DFT results

PBEsol+DMFT run on TiCrP [P-62m, #189], (0001) in-plane biaxial strain of +2.4%, no out-of-plane cell relaxation finished: largest lasting moment of a d shell in the paramagnet = 0.309 μB, largest instantaneous moment of a d shell = 1.959 μB, mass enhancement of the quasiparticles = 1.313
PBEsol+DMFT run on CoVAl [I4mm, #107] finished: largest lasting moment of a d shell in the paramagnet = 0.339 μB, largest instantaneous moment of a d shell = 1.909 μB, mass enhancement of the quasiparticles = 1.433
PBEsol+DMFT run on Cr2Cu4Al5In3 [C2, #5] finished: largest lasting moment of a d shell in the paramagnet = 2.917 μB, largest instantaneous moment of a d shell = 3.267 μB
PBEsol+DMFT run on D022 VPt3 [I4/mmm] finished: largest lasting moment of a d shell in the paramagnet = 0.607 μB, largest instantaneous moment of a d shell = 1.954 μB, mass enhancement of the quasiparticles = 1.363
PBEsol+DMFT run on RhSeSO8 [Cm] finished: largest lasting moment of a d shell in the paramagnet = 0.841 μB, largest instantaneous moment of a d shell = 1.429 μB
PBEsol+DMFT run on Hf3Zr2VN6 [P3m1, #156], (0001) in-plane biaxial strain of +2%, no out-of-plane cell relaxation finished: largest lasting moment of a d shell in the paramagnet = 1.282 μB, largest instantaneous moment of a d shell = 2.090 μB, mass enhancement of the quasiparticles = 2.003
PBEsol+DMFT run on niobium diarsenide [C2/m, #12], biaxially strained by +1.2% in the (001) plane finished: largest lasting moment of a d shell in the paramagnet = 0.032 μB, largest instantaneous moment of a d shell = 1.712 μB, mass enhancement of the quasiparticles = 1.059
PBEsol+DMFT run on W3Pt2Ni [P4/mmm, #123] finished: largest lasting moment of a d shell in the paramagnet = 0.100 μB, largest instantaneous moment of a d shell = 1.063 μB, mass enhancement of the quasiparticles = 1.095
PBEsol+DMFT run on Hf2Ru [I4/mmm, #139] finished: largest lasting moment of a d shell in the paramagnet = 0.086 μB, largest instantaneous moment of a d shell = 1.458 μB, mass enhancement of the quasiparticles = 1.041
PBEsol+DMFT run on TaTiCo2 [Pmmm, #47], ordered, space group Pmmm finished: largest lasting moment of a d shell in the paramagnet = 0.736 μB, largest instantaneous moment of a d shell = 1.622 μB, mass enhancement of the quasiparticles = 1.876
PBEsol+DMFT run on PtNi7 [P-6m2] finished: largest lasting moment of a d shell in the paramagnet = 0.459 μB, largest instantaneous moment of a d shell = 1.051 μB, mass enhancement of the quasiparticles = 2.316
PBEsol+DMFT run on FeZn6 [Fm-3m], +2% biaxial strain in the (111) plane finished: largest lasting moment of a d shell in the paramagnet = 0.514 μB, largest instantaneous moment of a d shell = 1.751 μB, mass enhancement of the quasiparticles = 1.423
PBEsol+DMFT run on AsNi2GaO6 [R3] finished: largest lasting moment of a d shell in the paramagnet = 1.876 μB, largest instantaneous moment of a d shell = 1.912 μB
PBEsol+DMFT run on Ni7Cu2 [P-31m, #162], at 4 gigapascals finished: largest lasting moment of a d shell in the paramagnet = 0.308 μB, largest instantaneous moment of a d shell = 1.023 μB, mass enhancement of the quasiparticles = 2.158
PBEsol+DMFT run on Ag2Co2TeO6 [C2/m] finished: largest lasting moment of a d shell in the paramagnet = 2.872 μB, largest instantaneous moment of a d shell = 2.897 μB
PBEsol+DMFT run on KAgMnCl6 [P312, #149] finished: largest lasting moment of a d shell in the paramagnet = 3.237 μB, largest instantaneous moment of a d shell = 3.433 μB
PBEsol+DMFT run on Ag2Cu2O3 [I41/amd], at 6 GPa finished: largest lasting moment of a d shell in the paramagnet = 0.815 μB, largest instantaneous moment of a d shell = 0.934 μB
PBEsol+DMFT run on PtCoGeSi [P4mm, #99], lattice fixed to that of PtTiGeSi finished: largest lasting moment of a d shell in the paramagnet = 0.441 μB, largest instantaneous moment of a d shell = 1.435 μB, mass enhancement of the quasiparticles = 1.631
PBEsol+DMFT run on NbAlN [P4/nmm, #129] finished: largest lasting moment of a d shell in the paramagnet = 0.074 μB, largest instantaneous moment of a d shell = 1.631 μB, mass enhancement of the quasiparticles = 1.080
PBEsol+DMFT run on MnAl3 [P42/mnm] finished: largest lasting moment of a d shell in the paramagnet = 0.793 μB, largest instantaneous moment of a d shell = 1.998 μB, mass enhancement of the quasiparticles = 1.836
PBEsol+DMFT run on V5Ge3 [P6_3/mcm, #193], biaxially strained by -3% in the (0001) plane finished: largest lasting moment of a d shell in the paramagnet = 0.487 μB, largest instantaneous moment of a d shell = 1.980 μB, mass enhancement of the quasiparticles = 1.461
PBEsol+DMFT run on Pd6CuAu [P2/m, #10], lattice fixed to that of Ni6CuAu finished: largest lasting moment of a d shell in the paramagnet = 0.084 μB, largest instantaneous moment of a d shell = 0.688 μB, mass enhancement of the quasiparticles = 1.111
PBEsol+DMFT run on PtNi [Pmmn], +2% uniaxial strain along [001] finished: largest lasting moment of a d shell in the paramagnet = 0.352 μB, largest instantaneous moment of a d shell = 1.060 μB, mass enhancement of the quasiparticles = 1.742
PBEsol+DMFT run on NiWO4 [P2/c], at 2 GPa finished: largest lasting moment of a d shell in the paramagnet = 1.827 μB, largest instantaneous moment of a d shell = 1.880 μB